Computed values

We ran LAK ΔSCF on r2SCAN geometries on an O atom (neighbours In at 2.10 Å (which has 4 O), In at 2.17 Å (5 O), In at 2.24 Å (6 O), In at 2.41 Å (5 O); 2.57 Å from the defect) at an O vacancy (charge +2; the missing O was bonded to 3 In; nearest metals In at 2.2 Å, In at 2.4 Å, In at 2.6 Å, In at 3.0 Å and In at 3.4 Å) in In₂O₃ (amorphous) (remark: not checked against measurements; a learned potential made the glass; without the cell's charged background, about 0.2 eV higher per unit of positive charge) and found that its O 1s XPS binding energy shift vs. the mean over O atoms in the defect-free film is 1.25 eV.

When an O atom (neighbours Ga at 1.80 Å (which has 4 O), Ga at 1.80 Å (4 O); 2.68 Å from the defect) at an O vacancy with one H 3.2 Å away (charge -1; as H on metal; the missing O was bonded to 3 Ga; the metals nearest to the vacant site are Ga at 1.6 Å, In at 1.8 Å, Ga at 2.1 Å, Ga at 3.1 Å and Ga at 3.4 Å) in amorphous In-Ga mixed oxide with a molar In-to-Ga ratio of 1:5 is calculated with r2SCAN ΔSCF (remark: not checked against measurements; a learned potential made the glass; metals trap two of the electrons, and in HSE06 such forms are almost never as stable as charge +1; without the cell's charged background, about 0.2 eV higher per unit of positive charge), the O 1s XPS binding energy shift vs. the mean over O atoms in the defect-free film is -0.89 eV.

We ran LAK ΔSCF on r2SCAN geometries on the O atom (of those within 4 Å) whose 1s level changes most at interstitial H (charge -1) in amorphous In-Zn mixed oxide with a molar In-to-Zn ratio of 2:1 (remark: not checked against measurements; a learned potential made the glass; without the cell's charged background, about 0.2 eV higher per unit of positive charge; some sites may ionize in a larger cell; some sites aren't minima in HSE06; some sites include a lasting rearrangement of the glass; most sites probably have a lower form) and found that its mean O 1s binding-energy shift of the 10 sites coordinated by 3 In and 1 Zn, referenced to the mean for O in the defect-free film is -0.26 eV, its O 1s ⟨ΔE_b⟩ over the 4 sites with bonds to 4 In (zero at the mean O binding energy of the film without defects) is -0.11 eV and its mean O 1s binding-energy shift of the 3 sites coordinated by 1 In and 2 Zn, referenced to the mean for O in the defect-free film is -0.39 eV.

We ran r2SCAN ΔSCF on an O atom (bonded to 2 Hf at 2.08 to 2.10 Å and 2 Mo at 2.15 to 2.23 Å; 2.9 Å from the defect's centre; 1.8 Å into the monoclinic HfO2(010) from the electrode's outer plane) at N on O's site (1.4 Å outside the electrode's outer plane) in a stack of m-HfO₂(010) between Mo(110) electrodes (remark: atoms' shifts narrowly missed their lab check; one small model of the interface) and found that its change in the same atom's O 1s binding energy on introducing the defect is 0.11 eV.